Calculated properties

Pt3Sn(111) on MgO(001) (rock salt structure) by r2SCAN+rVV10 → vertical distance across the interface 2.58 Å
hexagonal InGaO3(0001)/rhombohedral scandium chloride (0001) by r2SCAN+rVV10 with HSE06 band edges → VBM of InGaO3 relative to ScCl3 -1.21 eV, CBM of InGaO3 relative to ScCl3 -3.06 eV
monoclinic tantalum triselenide (001)/ferroelectric orthorhombic hafnium oxide (110) stack by r2SCAN+rVV10 (remark: this method failed a lab check: work of separation) → ideal work of separation 0.58 J/m2
titanium nitride (001) on top of zirconia(100) (polar orthorhombic hafnia type) by r2SCAN+rVV10 → vertical distance across the interface 1.88 Å
Al0.25Ga0.75N/Al0.125Ga0.875N on GaN(0001) by HSE06 with spin–orbit coupling → CBM of Al0.125Ga0.875N relative to Al0.25Ga0.75N -0.140 eV, calculated bandgap of Al0.25Ga0.75N 3.683 eV, calculated bandgap of Al0.125Ga0.875N 3.466 eV
orthorhombic germanium monosulfide (100)/trigonal tin disulfide (0001) by r2SCAN+rVV10 with HSE06 band edges → VBM of GeS relative to SnS2 1.93 eV, CBM of GeS relative to SnS2 1.33 eV
tetragonal silver indium selenide (103)/orthorhombic silicon diselenide (110) by r2SCAN+rVV10 with HSE06 band edges → VBM of AgInSe2 relative to SiSe2 0.82 eV, CBM of AgInSe2 relative to SiSe2 -0.96 eV
germanium–AlAs0.4375P0.5Sb0.0625 heterointerface, (110) orientation, at the in-plane lattice constant of Ge by HSE06 with spin–orbit coupling (remark: this method failed a lab check: barrier for electrons) → CBM of AlAs0.4375P0.5Sb0.0625 relative to Ge -0.121 eV
CuGa/a-HfSiO4 stack by r2SCAN with HSE06 band edges (remark: a learned potential made the glass; doubtful) → barrier height Φ_Bp 4.542 eV
tetragonal BST50(100) [perovskite (110)] with an orthorhombic platinum silicide (101) overlayer by r2SCAN+rVV10 with HSE06 band edges (remark: this method failed a lab check: a barrier's change between two metals on one substrate) → barrier height Φ_Bn 0.06 eV, barrier height Φ_Bp 3.24 eV
NiAl(110) on C(111) (diamond structure) by r2SCAN+rVV10 with HSE06 band edges → barrier height Φ_Bn 3.92 eV
tetragonal barium peroxide (001) with a monoclinic CuAl(001) overlayer by r2SCAN+rVV10 with HSE06 band edges (remark: this method failed a lab check: a barrier's change between two metals on one substrate) → barrier height Φ_Bn 3.00 eV, barrier height Φ_Bp 0.86 eV
ScRh3 on ZnO(10-10) by r2SCAN with HSE06 band edges (remark: this method failed its lab check) → barrier height Φ_Bn -0.35 eV, barrier height Φ_Bp 2.84 eV
orthorhombic lanthanum yttrium oxide (001)/cubic carbon(110) by r2SCAN+rVV10 with HSE06 band edges → VBM of LaYO3 relative to C -2.04 eV, CBM of LaYO3 relative to C -0.99 eV
α-FeSi2 on Si(111), with segregated Al by DFT (r2SCAN) → interfacial energy γ 1.29 J/m2
Zn(0001) on SrHfO3(001) (orthorhombic perovskite structure) by r2SCAN+rVV10 with HSE06 band edges → barrier height Φ_Bn 1.94 eV
tetragonal lanthanum oxyfluoride (001)/orthorhombic platinum tetrafluoride (100) by r2SCAN+rVV10 with HSE06 band edges → VBM of LaOF relative to PtF4 1.13 eV, CBM of LaOF relative to PtF4 4.22 eV
P63/mmc Ti2AlN(0001) on R3m BaTiO3(11-20) by r2SCAN+rVV10 with HSE06 band edges (remark: this method failed a lab check: a barrier's change between two metals on one substrate) → barrier height Φ_Bn 0.21 eV, barrier height Φ_Bp 3.46 eV
platinum(111) on top of lithium niobate-structured lithium tantalate (11−20) by r2SCAN+rVV10 → vertical distance across the interface 1.96 Å
crystalline VW/a-HfO2 stack, with 2 O/nm² at the interface by DFT (r2SCAN) (remark: a learned potential made the glass) → work function of the separated electrode 4.295 eV, rigid work of separation 3.276 J/m2
film of a-Ba0.5Y0.5O1.07N0.12 on silicon by r2SCAN with hybrid band edges (remark: a learned potential made the glass; this method failed its lab check) → CBM of Ba0.5Y0.5O1.07N0.12 relative to Si 1.004 eV, VBM of Si relative to Ba0.5Y0.5O1.07N0.12 1.142 eV
trigonal lanthanum oxide (0001)/rhombohedral Bi2Te2S(0001) stack by r2SCAN+rVV10 → ideal work of separation 0.29 J/m2, shortest interfacial contact distance 3.17 Å, interface dipole Δ 0.02 eV
germanium replacing silicon at the interface between ZrSi(001) and Si(111), 2D concentration of 0.49×10¹⁴ atoms per cm² by DFT (r2SCAN) (remark: the contact is strongly strained; an idealized interface; this method failed its lab check) → interfacial segregation energy (Si bulk reference) -0.13 eV, E(solute at interface) − E(solute in bulk ZrSi) -0.39 eV
film of a-Al0.6Hf0.4O1.24N0.31 on SiGe3 by r2SCAN with hybrid band edges (remark: a learned potential made the glass; this method failed its lab check) → CBM of Al0.6Hf0.4O1.24N0.31 relative to SiGe3 2.036 eV, VBM of SiGe3 relative to Al0.6Hf0.4O1.24N0.31 2.65 eV